Calculated properties

[MS2] monoclinic Cu2MgSiSeSTe2 (Cm): theoretical bandgap = 0.87 eV
[HSE06 hybrid DFT] rhombohedral MgSc2ZrO6 (R3): theoretical bandgap = 6.13 eV
[r2SCAN meta-GGA] tetragonal FePt2Ni (P4/mmm), -2.25% uniaxial strain along [001] (remark: without LO-TO splitting): highest-frequency Γ mode without LO–TO splitting = 237 cm-1
[PET-OMAD-S (machine-learned potential)] tetragonal Ti3GeO8 (P-4m2) (remark: doubtful: the cell and its end members may not have kept one structure): formation energy referenced to the Fd-3m phases of TiO2 and GeO2 = -29.51 meV/atom
[HISS] rhombohedral HgIn4As4Se (R3m): theoretical bandgap = 0.67 eV
[r2SCAN meta-GGA] tetragonal SrMgO2 (P4/nmm), on the lattice of BaMgO2: theoretical bandgap = 3.28 eV
[DFT (PBEsol)] chalcopyrite-type zinc silicon phosphide: atomic volume = 18.7 Å³ per atom
[HSE06 hybrid DFT] chalcopyrite zinc silicon nitride, +3% biaxial strain in the (110) plane, other dimensions held: mean nearest-neighbor separation = 1.844 Å, shortest bond length from Si to its first coordination sphere = 1.768 Å, largest Si–ligand distance in the first coordination shell = 1.778 Å
[DFT (PBEsol)] orthorhombic ScY2N3 (Immm) (remark: without LO-TO splitting): highest-frequency Γ mode without LO–TO splitting = 528 cm-1
[MACE-MPA-0 (machine-learned potential)] tetragonal ZrMo5Ge2 (P-4m2): softest optical mode frequency at q = 0 (negative if unstable) = 104.0 cm-1
[WC] NaInSTe (Cc) (remark: doubtful): orientationally averaged effective hole mass (harmonic average) = 0.502 m_e
[HSE06+D3(BJ)] Ca2GaAl (R3m): N(E) within ~0.2 eV of EF = 0.368 states/eV per atom, average Fermi velocity = 4.565 10⁵ m/s, Voigt–Reuss–Hill shear modulus = 22.05 GPa, VRH Young's modulus = 53.39 GPa, elastic constant C11 = 100.9 GPa, elastic constant C12 = 18.68 GPa